r2SCAN meta-GGA gives Y2Ir3Ge5 [Ibam] a bulk modulus of 153 GPa. r2SCAN meta-GGA predicts that Ag4GaAl7 [P-3m1] has a bulk modulus of 96 GPa. r2SCAN meta-GGA gives Hf6RuAl2 [P-62m] a bulk modulus of 125 GPa. r2SCAN meta-GGA predicts that Cu2ZnAlS4 [I-42m] has a bulk modulus of 84 GPa.